DFT results

rev-vdW-DF2 run on Mg3ZnCd [Cm] (remark: doubtful: it includes the strain energy of another functional's geometry) finished: mixing enthalpy with respect to Immm Mg3Zn2 and Immm Mg3Cd2 = 8.736 meV atom⁻¹